ferroelectric orthorhombic HfO₂, Ti(Hf)–Sc(Hf), charge 0, spin 1/2, about C1 symmetry, nucleus: O with 3 Hf at 2.02 to 2.20 Å, 2.59 Å from the atom with the most spin by hybrid DFT (HSE06) (remark: a lower, rearranged state exists; the electron may be partly the host's own) => ¹⁷O hyperfine coupling (A_xx + A_yy + A_zz)/3 -12.4 MHz, A_dip(¹⁷O) (A∥ = A_iso + 2A_dip) -11.7 MHz, quadrupolar coupling constant χ of oxygen-17 2.00 MHz, η_Q 0.52, site spin magnetisation (Voronoi-cell integration) 0.066 electrons, s-orbital spin population in the atom's PAW sphere 0.002 electrons